Calculated properties

DD-r2SCAN predicts that a complex of a C interstitial and Al on a lattice site in diamond cubic Si [Fd-3m, #227] (total magnetic moment 0 μB for q = +1 and 1 μB for q = 0, metastable configuration at q = +1) (remark: the same atoms are lower as another defect; one charge would lose its carrier to a band) has a charge-state transition level (1+/0) referenced to the VBM of -0.12 eV and a charge-state transition level (1+/0) under the CBM of 1.27 eV.
RPBE ΔSCF on r2SCAN+rVV10 geometries gives a C atom (bonded to 2 C and Si, and to Mo of the surface) of intact adsorbed SiPh(OMe)3 on adsorbate-free Mo(110) (0.65 nm⁻² coverage) (remark: its lab check passed, but had no case like this) a C 1s core-level binding energy (CLBE, Fermi-level reference, aligned to one measured peak) of 284.01 eV.